DFT results

| crystal | system | method | remark | result |
|---|---|---|---|---|
| wurtzite GaN with Si on 18.8% of the cation sites and compensating vacancies on 6.25% of the cation sites | stress-free, one quasi-random Ga36Si9N48 cell, single domain | r2SCAN+rVV10 | this method missed its lab check | d33 2.9 pm/V; d31 -1.5 pm/V; d15 -3.2 pm/V; d33,f of a substrate-clamped film along the c axis 2.20 pm/V |
| Lu-doped wurtzite Al0.75Sc0.25N with Lu on 2.08% of cation sites | σ = 0, monodomain, single SQS configuration, Al35Sc12LuN48 | HSE | the same calculation in r2SCAN+rVV10 missed its lab check | d33 15.3 pm/V; d31 -5.7 pm/V; d15 -2.6 pm/V; d33,f of a substrate-clamped film along the c axis 9.26 pm/V |
| In-doped wurtzite Al0.83Sc0.17N with In on 8.33% of cation sites | σ = 0, monodomain, single SQS configuration, Al36Sc8In4N48 | r²SCAN | the same calculation in r2SCAN+rVV10 missed its lab check | d33 9.4 pm/V; d31 -3.7 pm/V; d15 -3.0 pm/V; d33,f of a substrate-clamped film along the c axis 6.25 pm/V |
| Pca2₁ ZrO2 with 3.12% Cd on cation sites, compensated by vacancies on 1.56% of O sites | cell and ions relaxed to zero stress, single Zr31CdO63 SQS cell, single-domain state, 1 along the long axis, 3 along P measured from the fluorite phase | DFT-LDA | not checked against measurements | d33 -3.1 pm/V; d31 0.0 pm/V; d32 -3.4 pm/V; d15 -1.3 pm/V; d24 9.2 pm/V; d33,f of a substrate-clamped film along the c axis -4.33 pm/V |
| wurtzite GaN with In on 4.17% of the cation sites | stress-free, one quasi-random Ga46In2N48 cell, single domain | HSE | the same calculation in r2SCAN+rVV10 missed its lab check | d33 2.7 pm/V; d31 -1.4 pm/V; d15 -3.1 pm/V; d33,f of a substrate-clamped film along the c axis 2.02 pm/V |
| Sc-doped wurtzite AlN with Sc on 16.7% of cation sites | σ = 0, monodomain, single SQS configuration, Al40Sc8N48 | GGA-PBEsol | - | d33 12.5 pm/V; d31 -4.8 pm/V; d15 -3.0 pm/V; d33,f of a substrate-clamped film along the c axis 7.99 pm/V |
| lithium- and aluminum-codoped wurtzite ZnO, with 25% and 25% of cation sites occupied, respectively | σ = 0, monodomain, single SQS configuration, Zn24Li12Al12O48 | r2SCAN+rVV10 | this method missed its lab check | d33 12.9 pm/V; d31 -6.0 pm/V; d15 -11.9 pm/V; d33,f of a substrate-clamped film along the c axis 7.47 pm/V |
| gallium- and lanthanum-codoped wurtzite AlN, with 4.17% and 4.17% of cation sites occupied, respectively | σ = 0, monodomain, single SQS configuration, Al44Ga2La2N48 | DFT-LDA | the same calculation in r2SCAN+rVV10 missed its lab check | d33 6.5 pm/V; d31 -2.8 pm/V; d15 -4.8 pm/V; d33,f of a substrate-clamped film along the c axis 4.68 pm/V |
| polar orthorhombic (Pca21) HfO2 with Zr on 25% of the cation sites, with the dopants filling adjacent cation planes in turn, normal to the polar phase's b axis | stress-free, Hf24Zr8O64 cell, single domain, axis 1 the long one and 3 along the polarization as counted from fluorite | GGA-PBEsol | not checked against measurements | d33 -2.2 pm/V; d31 -2.5 pm/V; d32 -2.1 pm/V; d15 -2.6 pm/V; d24 7.9 pm/V; d33,f of a substrate-clamped film along the c axis -3.64 pm/V |
| calcium- and vanadium-codoped wurtzite AlN, with 16.7% and 8.33% of cation sites occupied, respectively | σ = 0, monodomain, single SQS configuration, Al36Ca8V4N48 | DFT-LDA | the same calculation in r2SCAN+rVV10 missed its lab check | d33 10.9 pm/V; d31 -4.3 pm/V; d15 -5.3 pm/V; d33,f of a substrate-clamped film along the c axis 6.92 pm/V |
| lithium- and niobium-codoped wurtzite GaN, with 12.5% and 12.5% of cation sites occupied, respectively | σ = 0, monodomain, single SQS configuration, Ga36Li6Nb6N48 | r2SCAN+rVV10 | this method missed its lab check; the gap is narrow, which makes responses unsure; functionals disagree widely | d33 0.8 pm/V; d33,f of a substrate-clamped film along the c axis -0.44 pm/V |
| polar orthorhombic (Pca21) Hf0.5Zr0.5O2 with Ce on 6.25% of the cation sites | cell and ions relaxed to zero stress, single Hf15Zr15Ce2O64 SQS cell, single-domain state, 1 along the long axis, 3 along P measured from the fluorite phase | HSE | not checked against measurements | d33 -1.8 pm/V; d31 -4.1 pm/V; d32 -2.0 pm/V; d15 -3.6 pm/V; d24 6.5 pm/V; d33,f of a substrate-clamped film along the c axis -3.54 pm/V |
| zinc- and titanium-codoped wurtzite GaN, with 8.33% and 8.33% of cation sites occupied, respectively | σ = 0, monodomain, single SQS configuration, Ga40Zn4Ti4N48 | r²SCAN | the same calculation in r2SCAN+rVV10 missed its lab check | d33 3.2 pm/V; d31 -1.5 pm/V; d15 -2.6 pm/V; d33,f of a substrate-clamped film along the c axis 2.34 pm/V |
| Ga-doped wurtzite AlN with Ga on 50% of cation sites | σ = 0, monodomain, single SQS configuration, Al24Ga24N48 | DFT-LDA | the same calculation in r2SCAN+rVV10 missed its lab check | d33 3.8 pm/V; d31 -1.8 pm/V; d15 -3.5 pm/V; d33,f of a substrate-clamped film along the c axis 2.87 pm/V |
| magnesium- and vanadium-codoped wurtzite AlN, with 25% and 12.5% of cation sites occupied, respectively | σ = 0, monodomain, single SQS configuration, Al30Mg12V6N48 | GGA-PBEsol | the same calculation in r2SCAN+rVV10 missed its lab check; the gap is narrow, which makes responses unsure | d33 12.9 pm/V; d31 -4.8 pm/V; d15 -2.7 pm/V; d33,f of a substrate-clamped film along the c axis 8.16 pm/V |
| zinc- and hafnium-codoped wurtzite Al0.67Sc0.33N, with 2.08% and 2.08% of cation sites occupied, respectively | σ = 0, monodomain, single SQS configuration, Al30Sc16HfZnN48 | HSE | the same calculation in r2SCAN+rVV10 missed its lab check | d33 24.9 pm/V; d31 -8.8 pm/V; d15 -2.2 pm/V; d33,f of a substrate-clamped film along the c axis 13.13 pm/V |
| magnesium- and niobium-codoped wurtzite GaN, with 25% and 12.5% of cation sites occupied, respectively | σ = 0, monodomain, single SQS configuration, Ga30Mg12Nb6N48 | r²SCAN | the same calculation in r2SCAN+rVV10 missed its lab check | d33 6.5 pm/V; d31 -2.6 pm/V; d15 -2.9 pm/V; d33,f of a substrate-clamped film along the c axis 4.58 pm/V |
| zinc- and silicon-codoped wurtzite Al0.67Sc0.33N, with 8.33% and 8.33% of cation sites occupied, respectively | σ = 0, monodomain, single SQS configuration, Al24Sc16Si4Zn4N48 | DFT-LDA | the same calculation in r2SCAN+rVV10 missed its lab check | d33 34.1 pm/V; d31 -12.2 pm/V; d15 -3.2 pm/V; d33,f of a substrate-clamped film along the c axis 15.75 pm/V |
| polar orthorhombic (Pca21) HfO2 with Gd on 6.25% of the cation sites and Nb on 6.25% of the cation sites | stress-free, one quasi-random Hf28Gd2Nb2O64 cell, single domain, axis 1 the long one and 3 along the polarization as counted from fluorite | HSE | not checked against measurements | d33 -1.7 pm/V; d31 -5.2 pm/V; d32 -1.6 pm/V; d15 -4.0 pm/V; d24 6.5 pm/V; d33,f of a substrate-clamped film along the c axis -3.53 pm/V |
| wurtzite-type AlN doped with titanium on 4.17% of the cation sites and carbon on 4.17% of the anion sites | σ = 0, monodomain, single SQS configuration, Al46Ti2C2N46 | HSE | the same calculation in r2SCAN+rVV10 missed its lab check | d33 5.8 pm/V; d31 -2.3 pm/V; d15 -2.3 pm/V; d33,f of a substrate-clamped film along the c axis 4.38 pm/V |
| Zn-doped wurtzite BeO with Zn on 16.7% of cation sites | σ = 0, monodomain, single SQS configuration, Be40Zn8O48 | DFT-LDA | not checked against measurements | d33 2.0 pm/V; d31 -1.1 pm/V; d15 -1.7 pm/V; d33,f of a substrate-clamped film along the c axis 1.44 pm/V |
| polar orthorhombic (Pca21) HfO2 with Sm on 12.5% of the cation sites and compensating vacancies on 3.12% of the O sites | stress-free, one quasi-random Hf28Sm4O62 cell, single domain, axis 1 the long one and 3 along the polarization as counted from fluorite | DFT-LDA | not checked against measurements | d33 -2.1 pm/V; d31 2.5 pm/V; d32 -2.8 pm/V; d15 5.4 pm/V; d24 10.3 pm/V; d33,f of a substrate-clamped film along the c axis -2.35 pm/V |
| polar orthorhombic (Pca21) Hf0.5Zr0.5O2 with Y on 3.12% of the cation sites, Gd on 3.12% of the cation sites and compensating vacancies on 1.56% of the O sites | stress-free, one quasi-random Hf15Zr15YGdO63 cell, single domain, axis 1 the long one and 3 along the polarization as counted from fluorite | r2SCAN+rVV10 | not checked against measurements | d33 -2.6 pm/V; d31 -1.7 pm/V; d32 -2.8 pm/V; d15 -2.3 pm/V; d24 7.3 pm/V; d33,f of a substrate-clamped film along the c axis -4.05 pm/V |
| ZrO2 with molybdenum on 6.25% of its cation sites and charge-compensating vacancies on 3.12% of its cation sites, in the polar orthorhombic Pca2_1 phase | cell and ions relaxed to zero stress, single Zr29Mo2O64 SQS cell, single-domain state, 1 along the long axis, 3 along P measured from the fluorite phase | r2SCAN+rVV10 | not checked against measurements | d33 -3.5 pm/V; d31 -9.6 pm/V; d32 -3.5 pm/V; d15 -6.0 pm/V; d24 7.4 pm/V; d33,f of a substrate-clamped film along the c axis -6.72 pm/V |
| wurtzite AlN with 8.33% In on the cation sublattice, the In atoms occupying only every other basal plane | unstrained single-domain Al44In4N48 supercell | r²SCAN | the same calculation in r2SCAN+rVV10 missed its lab check | d33 4.9 pm/V; d31 -2.1 pm/V; d15 -2.8 pm/V; d33,f of a substrate-clamped film along the c axis 3.69 pm/V |
| polar orthorhombic (Pca21) HfO2 with La on 3.12% of the cation sites, Sc on 3.12% of the cation sites and compensating vacancies on 1.56% of the O sites | stress-free, one quasi-random Hf30LaScO63 cell, single domain, axis 1 the long one and 3 along the polarization as counted from fluorite | r2SCAN+rVV10 | not checked against measurements | d33 -2.3 pm/V; d31 -2.1 pm/V; d32 -2.6 pm/V; d15 -2.5 pm/V; d24 5.9 pm/V; d33,f of a substrate-clamped film along the c axis -3.72 pm/V |
| magnesium- and tin-codoped wurtzite AlN, with 4.17% and 4.17% of cation sites occupied, respectively | σ = 0, monodomain, single SQS configuration, Al44Mg2Sn2N48 | DFT-LDA | the same calculation in r2SCAN+rVV10 missed its lab check | d33 6.4 pm/V; d31 -2.7 pm/V; d15 -3.5 pm/V; d33,f of a substrate-clamped film along the c axis 4.72 pm/V |
| polar orthorhombic (Pca21) Hf0.5Zr0.5O2 with Al on 12.5% of the cation sites and F on 6.25% of the anion sites | cell and ions relaxed to zero stress, single Hf14Zr14Al4O60F4 SQS cell, single-domain state, 1 along the long axis, 3 along P measured from the fluorite phase | GGA-PBEsol | not checked against measurements; a more distorted form of the stress-free polar phase is lower; uncertain, as one strain is very soft | d33 -2.2 pm/V; d31 -7.7 pm/V; d32 -1.4 pm/V; d15 -11.5 pm/V; d24 8.4 pm/V |
| magnesium- and silicon-codoped wurtzite Al0.75Sc0.25N, with 2.08% and 2.08% of cation sites occupied, respectively | σ = 0, monodomain, single SQS configuration, Al34Sc12SiMgN48 | r²SCAN | the same calculation in r2SCAN+rVV10 missed its lab check | d33 13.1 pm/V; d31 -4.9 pm/V; d15 -2.6 pm/V; d33,f of a substrate-clamped film along the c axis 8.27 pm/V |
| Pca2₁ Hf0.5Zr0.5O2 with 18.8% La on cation sites, compensated by vacancies on 4.69% of O sites | cell and ions relaxed to zero stress, single Hf13Zr13La6O61 SQS cell, single-domain state, 1 along the long axis, 3 along P measured from the fluorite phase | r2SCAN+rVV10 | not checked against measurements; the polar phase is strongly distorted; functionals disagree widely | d33 1.1 pm/V; d33,f of a substrate-clamped film along the c axis -0.06 pm/V |
| zinc- and molybdenum-codoped wurtzite AlN, with 12.5% and 4.17% of cation sites occupied, respectively | σ = 0, monodomain, single SQS configuration, Al40Zn6Mo2N48 | r2SCAN+rVV10 | this method missed its lab check; the gap is narrow, which makes responses unsure | d33 6.6 pm/V; d31 -2.6 pm/V; d15 -2.7 pm/V; d33,f of a substrate-clamped film along the c axis 4.88 pm/V |
| polar Pca2₁ phase of Hf0.5Zr0.5O2 with 6.25 cat.% Ca and 12.5 cat.% Nb | cell and ions relaxed to zero stress, single Hf13Zr13Nb4Ca2O64 SQS cell, single-domain state, 1 along the long axis, 3 along P measured from the fluorite phase | HSE | not checked against measurements | d33 -2.4 pm/V; d31 -7.0 pm/V; d32 -2.0 pm/V; d15 -4.0 pm/V; d24 10.8 pm/V; d33,f of a substrate-clamped film along the c axis -4.69 pm/V |